DFT results

Task: estimate the r2SCAN+U result for orthorhombic CoIrO8Sc2 (Cmmm).
Answer: ε2^inter(3 eV) 4.4 and ε2^inter(5 eV) 2.0

Q: What does r2SCAN give for tetragonal CoNi2Ti (I4/mmm)?
A: The ε2^inter(3 eV) is 31 and the ε2^inter(5 eV) is 9.1.

Task: estimate the r2SCAN result for orthorhombic Ag3CaGa2 (Cmmm).
Answer: ε2^inter(3 eV) 8.8 and ε2^inter(5 eV) 4.7

Q: What does r2SCAN give for tetragonal AsBaGaIr2 (I4mm)?
A: The ε2^inter(0.5 eV) is 13, the ε2^inter(0.75 eV) is 17, the ε2^inter(1 eV) is 18, the ε2^inter(1.25 eV) is 18, the ε2^inter(1.5 eV) is 20 and the ε2^inter(2 eV) is 13.

Task: estimate the r2SCAN+rVV10 result for hexagonal In3Te (P63/mmc).
Answer: ε2^inter(0.5 eV) 60, ε2^inter(0.75 eV) 47, ε2^inter(1 eV) 39, ε2^inter(1.25 eV) 41, ε2^inter(1.5 eV) 45 and ε2^inter(2 eV) 34

Q: What does r2SCAN give for hexagonal Ni2SnTi (P63/mmc)?
A: The ε2^inter(0.5 eV) is 21, the ε2^inter(0.75 eV) is 28, the ε2^inter(1 eV) is 36, the ε2^inter(1.25 eV) is 17, the ε2^inter(1.5 eV) is 17 and the ε2^inter(2 eV) is 28.

Q: What does r2SCAN give for orthorhombic AuNZr2 (Cmcm)?
A: The ε2^inter(3 eV) is 12 and the ε2^inter(5 eV) is 8.9.

Task: estimate the r2SCAN result for orthorhombic B4CrMo3 (Amm2).
Answer: ε2^inter(0.5 eV) 102, ε2^inter(0.75 eV) 71, ε2^inter(1 eV) 42, ε2^inter(1.25 eV) 36, ε2^inter(1.5 eV) 34 and ε2^inter(2 eV) 23

Q: What does r2SCAN give for monoclinic Ni2Ti3Zr2 (C2/m)?
A: The ε2^inter(0.5 eV) is 73, the ε2^inter(0.75 eV) is 55, the ε2^inter(1 eV) is 42, the ε2^inter(1.25 eV) is 35, the ε2^inter(1.5 eV) is 32 and the ε2^inter(2 eV) is 21.

Q: What does r2SCAN give for rhombohedral BaGa4Ir2Rh (R-3m)?
A: The ε2^inter(0.5 eV) is 43, the ε2^inter(0.75 eV) is 34, the ε2^inter(1 eV) is 23, the ε2^inter(1.25 eV) is 23, the ε2^inter(1.5 eV) is 21 and the ε2^inter(2 eV) is 16.

Task: estimate the r2SCAN result for orthorhombic GaPd2Y2 (Immm).
Answer: ε2^inter(3 eV) 6.4 and ε2^inter(5 eV) 8.0

Q: What does r2SCAN give for monoclinic CdK2Tl3 (Cm)?
A: The ε2^inter(3 eV) is 10 and the ε2^inter(5 eV) is 2.2.

Task: estimate the r2SCAN result for tetragonal As2BaNiPd (I-4m2).
Answer: ε2^inter(0.5 eV) 35, ε2^inter(0.75 eV) 30, ε2^inter(1 eV) 14, ε2^inter(1.25 eV) 9.2, ε2^inter(1.5 eV) 9.5 and ε2^inter(2 eV) 5.4

Task: estimate the r2SCAN result for orthorhombic Ag4LaSr (Immm).
Answer: ε2^inter(0.5 eV) 74, ε2^inter(0.75 eV) 39, ε2^inter(1 eV) 25, ε2^inter(1.25 eV) 19, ε2^inter(1.5 eV) 18 and ε2^inter(2 eV) 9.7

Q: What does r2SCAN give for rhombohedral Co3CrZr2 (R-3m)?
A: The ε2^inter(0.5 eV) is 82, the ε2^inter(0.75 eV) is 58, the ε2^inter(1 eV) is 42, the ε2^inter(1.25 eV) is 37, the ε2^inter(1.5 eV) is 35 and the ε2^inter(2 eV) is 30.

Q: What does r2SCAN give for Y2PdZn (P4/mmm)?
A: The ε2^inter(3 eV) is 7.7 and the ε2^inter(5 eV) is 8.5.

Q: What does r2SCAN give for trigonal ordered Ba0.5Sr0.5AlSi (P-3m1)?
A: The ε2^inter(3 eV) is 13 and the ε2^inter(5 eV) is 7.4.

Task: estimate the r2SCAN result for monoclinic MgPd4Pt3 (C2/m).
Answer: ε2^inter(0.5 eV) 131, ε2^inter(0.75 eV) 78, ε2^inter(1 eV) 58, ε2^inter(1.25 eV) 44, ε2^inter(1.5 eV) 34 and ε2^inter(2 eV) 20

Task: estimate the r2SCAN result for SrAlGeF (P4/nmm).
Answer: ε2^inter(3 eV) 23 and ε2^inter(5 eV) 8.9

Task: estimate the r2SCAN result for monoclinic Ag2Au2Zn (C2/c).
Answer: ε2^inter(3 eV) 3.6 and ε2^inter(5 eV) 4.3

Task: estimate the r2SCAN result for CaScIn4O8 (R3m).
Answer: ε2^inter(3 eV) 0.70 and ε2^inter(5 eV) 0.95

Q: What does r2SCAN give for orthorhombic Cu2Sc3Zn9 (Immm)?
A: The ε2^inter(0.5 eV) is 91, the ε2^inter(0.75 eV) is 51, the ε2^inter(1 eV) is 38, the ε2^inter(1.25 eV) is 36, the ε2^inter(1.5 eV) is 23 and the ε2^inter(2 eV) is 11.

Task: estimate the r2SCAN result for Ti4WIr (P-3m1).
Answer: ε2^inter(0.5 eV) 51, ε2^inter(0.75 eV) 51, ε2^inter(1 eV) 45, ε2^inter(1.25 eV) 43, ε2^inter(1.5 eV) 37 and ε2^inter(2 eV) 29

Task: estimate the r2SCAN result for orthorhombic AlGa2La (Cmcm).
Answer: ε2^inter(3 eV) 14 and ε2^inter(5 eV) 10

Task: estimate the r2SCAN result for orthorhombic In6LaNi3 (Pmmn).
Answer: ε2^inter(3 eV) 18 and ε2^inter(5 eV) 8.0

Q: What does r2SCAN give for monoclinic AgCoSe2 (C2/m)?
A: The ε2^inter(3 eV) is 10 and the ε2^inter(5 eV) is 7.3.

Task: estimate the r2SCAN result for MgSi (P21/m).
Answer: ε2^inter(3 eV) 28 and ε2^inter(5 eV) 7.1

Task: estimate the r2SCAN result for tetragonal Ba2Ga7Pd (P-4m2).
Answer: ε2^inter(0.5 eV) 56, ε2^inter(0.75 eV) 48, ε2^inter(1 eV) 29, ε2^inter(1.25 eV) 23, ε2^inter(1.5 eV) 21 and ε2^inter(2 eV) 26

Task: estimate the r2SCAN result for ScPt3 (P63/mmc).
Answer: ε2^inter(3 eV) 23 and ε2^inter(5 eV) 9.8

Q: What does r2SCAN+rVV10 give for trigonal SeTe2Zr2 (P-3m1)?
A: The ε2^inter(3 eV) is 15 and the ε2^inter(5 eV) is 6.4.

Q: What does r2SCAN give for trigonal LaPt2Si2Y (P-3m1)?
A: The ε2^inter(3 eV) is 6.7 and the ε2^inter(5 eV) is 7.0.

Task: estimate the r2SCAN result for Y2RuB10 (Pbam).
Answer: ε2^inter(3 eV) 11 and ε2^inter(5 eV) 9.5